Computed values

According to RS-DDH, ScAlN2 in Pmc21 has a calculated E<sub>gap</sub> of 2.87 eV.